Q: What does HSE06 give for the Al-vacancy pair (Al_Hf–V_O) in hafnium oxide (HfO2) in Pca2_1?
A: The transition level above valence band (-1/-3) is 5.72 eV and the transition level below conduction band (-1/-3) is 0.37 eV.

Q: What does r²SCAN with HSE06 band edges give for an O vacancy (V_O) in beta-K2SO4-type barium orthosilicate (site 4c at 0.49 0.25 0.58) (remark: further charges may be stable; From another starting structure this defect rearranged the whole cell, so a lower form exists, its energies are upper limits, and its levels may be wrong)?
A: The transition level above valence band (+1/0) is 3.26 eV, the transition level below conduction band (+1/0) is 3.17 eV, the transition level above valence band (0/-1) is 5.96 eV, the transition level below conduction band (0/-1) is 0.46 eV, the transition level above valence band (-1/-2) is 6.03 eV and the transition level below conduction band (-1/-2) is 0.39 eV.

Task: estimate the DD-RSH-CAM result for an Y atom occupying a Cd lattice site (Y_Cd) in wurtzite cadmium sulfide in P6_3mc (remark: further charges may be stable).
Answer: transition level above valence band (+1/0) 2.79 eV and transition level below conduction band (+1/0) 0.03 eV

Task: estimate the r²SCAN with HSE06 band edges result for an Ag vacancy (V_Ag) in AgBSe2 in I-42d.
Answer: transition level above valence band (0/-1) 0.06 eV and transition level below conduction band (0/-1) 2.56 eV